PBEsol on r2SCAN+rVV10 geometries gives a substrate-free Hf$_{0.5}$Zr$_{0.5}$O$_{2}$ film with a thickness of 8 cation layers, cut parallel to the (101) plane of the polar Pca21 crystal (P ∥ c, Hf/Zr layer-ordered, ε = +1.5% biaxial, 1 OH⁻ on the +P face and 1 H⁺ on the −P face per 38 Å²) (remark: not checked against measurements) an E$_{surf}$ (mean of both faces, relative to the equally strained crystal and free H2O at 0 K) of 1.2 J m⁻², a relative energy with respect to strain-free bulk monoclinic P21/c and gas-phase H$_{2}$O at 0 K of 423.5 meV per cation and a ΔE$_{bulk}$ of the parent crystal at the same strain vs. the strain-free m-phase (P21/c) of 74.0 meV per cation.

RPBE on rescaled PBEsol geometries predicts that the Co(10$\bar{1}$1) surface in P6$_{3}$/mmc (terrace terminated by a closely spaced double layer, without reconstruction) (remark: not checked against measurements) has an E$_{surf}$ of 2.1 J m⁻². In experiments on Co (Fm-3m), the mean surface energy is 1.95 J/m² (solid at melting point).

r2SCAN on r2SCAN+rVV10 geometries gives a free-standing (111) film of 5 cation layers cut from cubic (fluorite, Fm-3m) CeO2 (at +2% biaxial strain, bare) (remark: not checked against measurements) an E$_{surf}$ (mean of both faces, relative to the equally strained crystal) of 0.9 J m⁻², an energy relative to the bulk cubic (fluorite, Fm-3m) phase without strain of 331.3 meV per cation, an energy of the equally strained crystal that it was cut from relative to the bulk cubic (fluorite, Fm-3m) phase without strain of 16.6 meV per cation and an absolute vacuum-level difference between the two surfaces of 0.00 eV.

r2SCAN on r2SCAN+rVV10 geometries gives a freestanding (011)-oriented nonpolar Pbcn ZrO$_{2}$ thin film with a thickness of 12 cation layers (indices based on a 5.0 × 5.6 × 5.2 Å unit cell, bare surfaces) (remark: not checked against measurements; the Pbcn crystal isn't quite a minimum; it may have no barrier to the lower form; only metastable) an E$_{surf}$ (mean of both faces) of 1.7 J m⁻².

LDA on r2SCAN+rVV10 geometries predicts that a freestanding (110)-oriented film of rocksalt AlN (Fm-3m, 10 cation layers thick) (2×2 in-plane cell, uptake of 2 H$_{2}$O per face per 46 Å²) (remark: the same calculation in r2SCAN+rVV10 missed its lab check) has an E$_{surf}$ (mean of both faces, relative to the crystal and free H2O at 0 K) of 0.3 J m⁻² and an average adsorption energy E$_{ads}$ per H$_{2}$O molecule, referenced to the clean slab (negative if favourable) of -4.697 eV.

r2SCAN on r2SCAN+rVV10 geometries predicts that a free-standing β-Ga$_{2}$O$_{3}$ (010) slab (C2/m phase) with 10 cation layers (Miller indices based on a 12.2 × 3.0 × 5.8 Å unit cell, relaxed in-plane lattice constants, areas taken before relaxation, unpassivated) (remark: not checked against measurements) has an E$_{surf}$ (mean of both faces) of 1.5 J m⁻², an E$_{rel}$ (ref. bulk β, C2/m) of 322.6 meV per cation and an absolute vacuum-level difference between the two surfaces of 0.00 eV.

r2SCAN+rVV10 predicts that an isolated ZnO(0001) slab of 10 cation planes built from the P6_3mc wurtzite phase (2×2 cell, 1 O²⁻ added on the positive face and 1 O²⁻ removed from the negative face per 36 Å² cell) (remark: not checked against measurements; the relaxation didn't fully converge; unsure, as the film's gap is nearly or fully closed in r2SCAN+rVV10) has an E$_{surf}$ (mean of both faces) of 1.8 J m⁻², an excess energy over wurtzite bulk (P63mc) of 200.8 meV per cation, a reaction energy per pair of charges placed on the surfaces, relative to the clean slab (negative if favourable) of -1.690 eV and a vacuum level (VL) offset of the +P face with respect to the −P face of 0.26 eV.